Computed values

Task: estimate the r2SCAN+rVV10 shifted to the HSE06 gap result for C15H15IN2O4 (Cc).
Answer: refractive index extrapolated to infinite wavelength 1.86, electronic part of the relative permittivity (εel) 3.46, refractive index n (λ = 589 nm) 1.97, long-wavelength birefringence 0.448, 589 nm birefringence 0.580 and Abbe no. 8.8

Q: What does r2SCAN shifted to the HSE06 gap give for Cs2F7Mg2Tl (I4/mmm)?
A: The refractive index extrapolated to infinite wavelength is 1.62, the electronic part of the relative permittivity (εel) is 2.63, the refractive index n (λ = 589 nm) is 1.64, the long-wavelength birefringence is 0.005, the 589 nm birefringence is 0.006 and the Abbe no. is 51.